DFT results

Hf₂Al₅Si (space group No. 115), spin-orbit: if heavy
functional: the Boltzmann equation for a metal (r²SCAN, scaled by Ziman's formula, with PBEsol's spin-orbit correction)
r2SCAN Ziman electron-phonon resistivity at 77 K, SOC-corrected where applicable: 1.38 uOhm cm